{"compound": "Au7Cr", "space_group": "Fm-3m", "method": "r2SCAN", "heat of formation [eV/atom]": 0.0}
{"compound": "Bi2Rh", "space_group": "P2_1/c", "method": "r²SCAN+rVV10", "heat of formation [eV/atom]": -0.2}
{"compound": "GaCu2BO4", "space_group": "I-4", "method": "HSEsol", "heat of formation [eV/atom]": -1.5}
{"compound": "Ga8As7N", "space_group": "F-43m", "method": "HSE06", "heat of formation [eV/atom]": -0.3}
{"compound": "Sn5As3O12F", "space_group": "P6_3/m", "method": "r2SCAN", "heat of formation [eV/atom]": -1.4}
{"compound": "Ni3RhGa4", "space_group": "R3", "method": "r2SCAN", "heat of formation [eV/atom]": -0.4}
{"compound": "Ga2TeSe2", "space_group": "Cc", "method": "r²SCAN+rVV10", "heat of formation [eV/atom]": -0.6}
{"compound": "SrCu6Ga6", "space_group": "Immm", "method": "r2SCAN", "heat of formation [eV/atom]": -0.2}
{"compound": "Sn4Ni3La3", "space_group": "I-43d", "method": "r2SCAN", "heat of formation [eV/atom]": -0.6}
{"compound": "RuBi24Sb7S48", "space_group": "P1", "method": "r²SCAN+rVV10", "heat of formation [eV/atom]": -0.4}
{"compound": "Ga3Ru", "space_group": "P4_2/mnm", "method": "r²SCANh", "heat of formation [eV/atom]": -0.5}
{"compound": "GaBP2", "space_group": "I-42d", "method": "r2SCAN", "heat of formation [eV/atom]": -0.4}
{"compound": "Ir4Ba5NaO18", "space_group": "P1", "method": "r2SCAN", "heat of formation [eV/atom]": -1.7}
{"compound": "ErPr3O6", "space_group": "Ia-3", "method": "r2SCAN", "heat of formation [eV/atom]": -3.7}
{"compound": "Pd32RhFe31", "space_group": "I4/mmm", "method": "r2SCAN", "heat of formation [eV/atom]": -0.1}
{"compound": "ZnSnBiAs", "space_group": "R3m", "method": "r²SCAN+rVV10", "heat of formation [eV/atom]": 0.0}